Computed values

Q: What does DFT-r2SCAN give for the (101) surface of BeGeAs2 in I-42d (ending in half a plane of As over Be)?
A: The depth of empty surface states below the conduction band minimum is 0.34 eV and the mean tensile surface stress (τ11 + τ22)/2 is 2.7 N/m.

Task: estimate the DFT-HSE06 result for the Sr2Bi2O2Se3 (010) surface in #12 (terminated by Se (out of Sr2Bi2O2Se3), with Sr2Bi2O2Se2 (out of Sr2Bi2O2Se3) and Sr2Bi2O2Se3 beneath, from the bulk band edges).
Answer: E_vac − E_VBM 5.3 eV

Task: estimate the r2SCAN with HSE06 band edges result for a C dopant on an O site in MgPt3O6 in #65 (lattice site 8p, (x, y, z) = (0.21, 0.37, 0), equilibrated with the compound's predicted decomposition products) (remark: further charges may be stable).
Answer: defect formation energy at the valence band maximum (q = 0) 4.81 eV

Q: What does r2SCAN with HSE06 band edges give for a P dopant on a Si site in BaSrMgSi2O7 in #4 (Wyckoff 2a (0.44, 0.47, 0.6), at the chemical potential limit that most favors the defect)?
A: The defect formation enthalpy with the Fermi energy at midgap is -0.07 eV.

Q: What does r2SCAN with HSE06 band edges give for a Sr dopant on a Rb site in RbBaScSi3O9 in #14 (remark: further charges may be stable)?
A: The unpaired electron count at charge +1 is 0.00 and the unpaired electron count at charge 0 is 1.

Task: estimate the DFT-r2SCAN result for the (0001) surface of Zr2SbP in P63/mmc (ending in half a plane of Sb over Zr).
Answer: mean tensile surface stress (τ11 + τ22)/2 2.2 N/m

Task: estimate the r2SCAN+rVV10 with HSE06 band edges result for a F dopant on a S site in SrAu2S2 in #141 (in the growth environment that most promotes this defect).
Answer: defect formation enthalpy with the Fermi energy at midgap 1.81 eV

Task: estimate the r2SCAN+U result for the NiP2O6 (001) surface in #15 (terminated by a half layer of O, with a half layer of Ni, P, O, a half layer of O and O beneath).
Answer: energy of occupied surface states above the valence band maximum 0.62 eV, depth of empty surface states below the conduction band minimum 1.86 eV and mean tensile surface stress (τ11 + τ22)/2 0.0 N/m

Q: What does r2SCAN with HSE06 band edges give for an As dopant on a Si site in moganite (SiO2) (Wyckoff position 8f (0.17, 0.25, 0.15), at the chemical potential limit most favorable to the defect)?
A: The defect formation energy at the valence band maximum (q = +1) is -2.27 eV, the defect formation energy at the valence band maximum (q = 0) is 1.96 eV and the defect formation energy at the valence band maximum (q = -1) is 6.49 eV.

Task: estimate the r2SCAN with HSE06 band edges result for a Sn self-interstitial in Ruddlesden-Popper Sr2SnO4 in #139 (remark: further charges may be stable).
Answer: transition level ε(+2/+4) measured from the VBM 1.85 eV, transition level ε(+2/+4) measured down from the CBM 2.66 eV, transition level ε(+1/+2) measured from the VBM 3.91 eV, transition level ε(+1/+2) measured down from the CBM 0.60 eV, transition level ε(0/+1) measured from the VBM 3.92 eV and transition level ε(0/+1) measured down from the CBM 0.59 eV

Task: estimate the DFT-r2SCAN result for the (100) surface of NbO2 in C2/m (ending in O over Nb).
Answer: mean tensile surface stress (τ11 + τ22)/2 -0.9 N/m

Q: What does r2SCAN+rVV10 with HSE06 band edges give for a Zr dopant on a Sc site in ScSbTe3 in #62 (in the growth environment that most promotes this defect)?
A: The defect formation energy at the valence band maximum (q = +1) is -0.23 eV, the defect formation energy at the valence band maximum (q = 0) is 0.72 eV, the defect formation energy at the valence band maximum (q = -1) is 1.86 eV and the defect formation energy at the valence band maximum (q = -3) is 5.07 eV.

Q: What does DFT-r2SCAN give for interstitial Sb diffusion in BeO in #186 (wurtzite, charge state -1)?
A: The migration barrier in the (0 0 1) plane is 1.21 eV and the upper bound on the 3D migration barrier is 1.33 eV.

Q: What does DFT-HSE06 give for a Li dopant on a Mg site in Ba2MgBiSb in #36?
A: The transition level ε(-1/0) measured from the VBM is 0.02 eV and the transition level ε(-1/0) measured down from the CBM is 1.17 eV.

Task: estimate the DFT-r2SCAN result for a dilute W solute in Ti2AlC MAX phase in P63/mmc (remark: it replaces Ti; with a chemical potential of -0.66 eV for the replaced atom).
Answer: solution enthalpy referenced to the pure solute element 0.15 eV

Q: What does r2SCAN+U give for the Sr2FeUO6 (001) surface in #14 (terminated by a half layer of Sr2O2, with 2 O beneath, from the bulk band edges)?
A: The E_vac − E_CBM is 1.6 eV.